## Ac2O3 [P-3m1, trigonal]
r2SCAN results
formation energy: -3.60 eV per atom

## orthorhombic ZnSnN2 [Pna21]
HSE06 results
formation energy: 0.02 eV per atom

## As2Hg [I4_122, tetragonal]
r2SCAN results
formation energy: 0.03 eV per atom

## CaN4Ta2 [R-3m, rhombohedral]
rev-vdW-DF2 results
formation energy: -1.12 eV per atom